First-principles data

## Pd(001) on Al2O3(01−12) (corundum structure)
r2SCAN+rVV10 results
remark: this method failed a lab check: a work of adhesion's change between two substrates
work of separation: 1.49 J m-2
W_adh (upper limit 2 × metal surface energy): 1.49 J m-2
Young's contact angle: 107 degrees
experimental value: Pd on Al2O3 (α): work of adhesion 1.52 J/m² ((0001) face, liquid metal, in vacuum, sessile drop contact angle)

## ZnO (11-20) grown on RbAgO (101)
r2SCAN+rVV10 results
work of separation: 0.82 J m-2
shortest nearest-neighbor distance across the interface: 1.92 angstrom
interface dipole: 2.08 eV

## tetragonal GeO2 (100) grown on Sr2ZnN2 (001)
r2SCAN+rVV10 results
work of separation: 0.88 J m-2
shortest nearest-neighbor distance across the interface: 2.57 angstrom
interface dipole: 3.37 eV

## BaCl2 (101) grown on Cu3AsS4 (110)
r2SCAN+rVV10 results
work of separation: 0.34 J m-2
shortest nearest-neighbor distance across the interface: 2.35 angstrom
interface dipole: 0.25 eV

## Pa (101) grown on β-MoTe2 (001)
r2SCAN+rVV10 results
work of separation: 1.64 J m-2
shortest nearest-neighbor distance across the interface: 3.06 angstrom
contact potential difference Φ(Pa) − Φ(MoTe2): -1.20 eV

## Pnma GeSe(100) on R-3m RbYS2(11-20)
r2SCAN+rVV10 results
work of separation: 0.49 J m-2
shortest nearest-neighbor distance across the interface: 2.39 angstrom
interface dipole: 1.16 eV

## P42/mnm MoO2(101) on P4/mmm NbIr(101)
r2SCAN+rVV10 results
work of separation: 3.93 J m-2
shortest nearest-neighbor distance across the interface: 1.99 angstrom

## GaSb (110) grown on CaPtO3 (110)
r2SCAN+rVV10 results
work of separation: 1.97 J m-2
shortest nearest-neighbor distance across the interface: 1.85 angstrom
interface dipole: -0.79 eV

## B-ended Ta2B (001) with a Ti (0001) overlayer
r2SCAN+rVV10 results
work of separation: 5.27 J m-2
W_adh (upper limit 2 × metal surface energy): 4.81 J m-2
Young's contact angle: 0 degrees
interface distance d_int: 1.46 angstrom

## CeO2 (111) grown on rhombohedral MoS2 (0001)
r2SCAN+rVV10 results
work of separation: 0.35 J m-2
shortest nearest-neighbor distance across the interface: 2.98 angstrom
interface dipole: -0.05 eV

## Bi2Se3 (0001) grown on Ba2HfS4 (001)
r2SCAN+rVV10 results
work of separation: 0.35 J m-2
shortest nearest-neighbor distance across the interface: 3.40 angstrom
interface dipole: 0.42 eV

## R-3 MgTiO3(01-12) on Cm ScAl3N4(010) [wurtzite (11-20)]
r2SCAN+rVV10 results
work of separation: 2.96 J m-2
shortest nearest-neighbor distance across the interface: 1.80 angstrom
interface dipole: 0.13 eV